DFT results

When KFe(NO3)(PO4) in P-1 is calculated with r2SCAN+U, the electron occupation of the 3p subshell per potassium atom is 6.0, the mean energy of the filled potassium 3p states measured from the valence band edge is -11.44 eV, the electron occupation of the 3d subshell per iron atom is 5.6, the mean energy of the filled iron 3d states measured from the valence band edge is -5.60 eV, the electron occupation of the 3p subshell per phosphorus atom is 1.0 and the mean energy of the filled phosphorus 3p states measured from the valence band edge is -5.00 eV.